crystal	symmetry	system	theory	result
molybdenum mononitride	P6_3/mmc, no. 194	Rh-on-Mo substitution (site 1 of 2), 1 in every 16 substituted	DFT-r2SCAN	near-Fermi-level density of states (DOS, window half-width ≈ 0.4 eV) 0.406 states/eV per atom
ThPbI5Br	Cc	-	revM06	computed Eg 4.72 eV
(100) ZrTi3V2C6 surface	C2/m, no. 12	film thickness 13.7 Å	DFT-r2SCAN	average nearest-neighbor distance 2.053 Å; slab thickness between the outermost nuclei 12.62 Å; minimum nearest-neighbour distance 1.894 Å
Pd4NiCu3	P4/mmm, no. 123	Co-on-Cu substitution (site 2 of 3), 1 in every 12 substituted	DFT-PBEsol	near-Fermi-level density of states (DOS, window half-width ≈ 0.4 eV) 1.007 states/eV per atom; DOS spin polarization near EF -41.08 %; total magnetic moment per cell 8.231 μ_B; max. atomic spin moment ms 2.178 μ_B